DFT results

SevenNet-0 (machine-learned potential) gives orthorhombic TaNbO4F2 [Imm2, #44] an energy of mixing from TaO2F and NbO2F in the Imma structure of -3.726 meV/atom.